Computed values

formula  space group  case  functional  remark  net magnetization [μ_B/atom]
trigonal ReW2NbSe8  P3m1  +3% [11-20]/[1-100] shear strain  PBE+D3(BJ)  -  0.04
MoVO5  -  ultrathin sheet, +1% in-plane uniaxial strain perpendicular to the shortest lattice vector  r2SCAN  doubtful  0.14